gas-phase reaction SiCl(CH3)3 + Si(NH2)4 → Si(CH3)3(NHSi(NH2)3) + HCl, second reactant: a molecular model of an amino group; surface modeled: silicon nitride / transition-state theory with Eckart tunneling on r2SCAN-D4//ωB97X-D3(BJ) (remark: not checked against measurements) / log10 of the high-pressure-limit rate constant (cm³ molecule⁻¹ s⁻¹) at 100 °C: -26.0 / log10 of the high-pressure-limit rate constant (cm³ molecule⁻¹ s⁻¹) at 200 °C: -23.8 / log10 of the high-pressure-limit rate constant (cm³ molecule⁻¹ s⁻¹) at 300 °C: -22.3 / log10 of the high-pressure-limit rate constant (cm³ molecule⁻¹ s⁻¹) at 400 °C: -21.3
reaction MoHCp2* → MoCp2* + H* on Si-terminated Mo3Si(110) / harmonic transition-state theory on rev-vdW-DF2 (remark: this method missed its lab check on barriers) / log10(k$_{f}$/s⁻¹) at 200 °C: 9.5 / log10(k$_{f}$/s⁻¹) at 300 °C: 10.4 / log10(k$_{f}$/s⁻¹) at 400 °C: 11.0 / log10(k$_{rev}$/s⁻¹) at 300 °C, per site at unit coverages: 10.0